Simulation summary

compound	symmetry	system	theory	remark	result
gas-phase ion-pair formation e⁻ + ZrCl3(OMe) → ZrCl3⁻ + OCH3⁺ (rearranged) + e⁻	-	-	B2GP-PLYP-D3(BJ)//ωB97X-D3(BJ)	not checked against measurements; a ground state's spin is unsure; spin-contaminated	0 K thermochemical limit for the reaction 10.99 eV
Si	Fd-3m	Pt on Si's site at the Lomer edge dislocation, Burgers vector 1/2⟨110⟩, line along ⟨110⟩, glide plane (001), core structure: 5/7 ring, one defect per 15.4 Å of line	r²SCAN	the crystal between the cell's cores is strongly sheared	nearest-neighbor distance of Pt in bulk, q = 0 2.33 Å; Löwdin charge of Pt in the bulk, charge state 0 0.39 e; relaxation volume in the bulk, charge state 0 -2.2 Å3